Formula  Symmetry  Functional  Calculated band-gap energy [eV]
TlF  P4/nmm  LDA  2.43